Simulation summary

We ran MACE-MPA-0 (machine-learned potential) on Bi$_{3}$CaSr [C2/c, monoclinic] and found that its E$_{f}$ is -0.66 eV per atom.

When Hf$_{3}$Mg$_{3}$NiPd$_{5}$ [Cmm2, orthorhombic] is calculated with optB88-vdW (remark: doubtful: it includes the strain energy of another functional's geometry), the E$_{f}$ is -0.67 eV per atom.

We ran HSE12s on AlCNSi [P3m1, trigonal] (+1.5% biaxial strain in the (11-20) plane) and found that its calculated energy band gap is 4.29 eV.

We ran DFT-PBEsol on MgSe$_{3}$Sr$_{2}$ [P-3m1, trigonal] and found that its calculated energy band gap is 2.04 eV.

When Pd [R-3m, rhombohedral] is calculated with DFT-PBEsol, the in-plane ρλ product is 3.896 10⁻¹⁶ Ω m², the c-axis resistivity–mean free path product is 7.440 10⁻¹⁶ Ω m² and the energy relative to fcc is 19.35 meV/atom.

We ran DFT-PBEsol on Cu3VS3Se [R3m] and found that its elastic Debye temperature θ$_{D}$ is 305.4 K.

We ran DFT-r2SCAN on Al$_{4}$Nb$_{2}$Y [I4/mmm, tetragonal] and found that its average volume per atom is 18.5 Å^3/atom.

When CdCu$_{2}$S$_{4}$Si [Pmn2$_{1}$, orthorhombic] is calculated with DFT-PBEsol, the E$_{f}$ is -0.56 eV per atom.

We ran QSGW on AsKSr [F-43m, cubic] (on the lattice of KSrP) and found that its calculated E$_{g}$^dir is 2.724 eV.

We ran DFT-r2SCAN on CuNiRhSc [F-43m, cubic] and found that its mass density is 8.146 g/cm³, its mean nearest-neighbor separation is 2.615 Å, its a is 6.039 Å and its average distance from the Cu site to its 8 nearest neighbors is 2.615 Å.

We ran DFT (LDA) on NbO$_{3}$Rb [R3m, rhombohedral] (on the lattice of KNbO3) and found that its calculated energy band gap is 2.28 eV.

When Sc3HfZr2Ru6 [Immm] is calculated with r2SCAN+rVV10, the E$_{f}$ is -0.73 eV per atom.

We ran DFT-PBEsol on CsLiS [P-6m2, hexagonal] and found that its elastic stiffness coefficient c$_{33}$ is 52.96 GPa, its elastic stiffness coefficient c$_{44}$ is 13.72 GPa, its Voigt-Reuss-Hill Poisson ratio ν$_{VRH}$ is 0.247, its longitudinal acoustic velocity (polycrystalline average) is 3.658 km s⁻¹, its shear sound speed (polycrystalline) is 2.121 km s⁻¹ and its elastic Debye temperature θ$_{D}$ is 235.0 K.

When PtSSe [C2/m, monoclinic] (+2.4% biaxial strain in the (100) plane, other dimensions held) is calculated with DD-RSH-CAM, the calculated E$_{g}$^dir is 1.476 eV.

When ordered Cd$_{0.5}$Zn$_{0.5}$Se$_{0.75}$Te$_{0.25}$ [C2, monoclinic] is calculated with DFT-PBEsol, the average volume per atom is 26.4 Å^3/atom.

When CNTaTi [P31m, trigonal] is calculated with DFT-PBEsol, the E$_{f}$ is -0.79 eV per atom.

When YZr$_{3}$ [P6$_{3}$/mmc, hexagonal] is calculated with AM05, the calculated energy band gap is 0.00 eV.

We ran r2SCAN+SOC on Pt$_{2}$W [I4/mmm, tetragonal] (on the lattice of TaPt2) and found that its calculated energy band gap is 0.00 eV.

When As$_{2}$BaCrNi [I-4m2, tetragonal] is calculated with DFT-r2SCAN (remark: doubtful), the a is 3.994 Å, the unit-cell edge length c is 13.22 Å, the mass density is 6.266 g/cm³, the mean nearest-neighbor separation is 2.625 Å, the d$_{min}$(As–first shell) is 2.426 Å and the longest As–X distance (X = first-shell neighbor) is 2.426 Å.

We ran DFT-r2SCAN on AlGeV$_{6}$ [Amm2, orthorhombic] and found that its λ$_{ep}$ is 0.519 and its electron mean free path at room temperature is 2.325 nm.

We ran HSE06+D3 on Br$_{2}$Xe [I4/mmm, tetragonal] (remark: without LO-TO splitting) and found that its highest-frequency Γ mode without LO–TO splitting is 321 cm⁻¹.

When BiGa$_{4}$P$_{2}$Sb [P-4m2, tetragonal] is calculated with DFT-PBEsol, the lowest optical phonon frequency at Γ (imaginary shown as negative) is 36.57 cm⁻¹.

When ordered Zn$_{0.5}$Cd$_{0.5}$AlGaO$_{4}$ [C2/m, monoclinic] is calculated with DFT-HSE06, the average volume per atom is 10.4 Å^3/atom.

We ran BLYP on VRuCoPt [Pmmm] and found that its average DOS within approximately ±0.4 eV of the Fermi level is 0.883 states/eV per atom.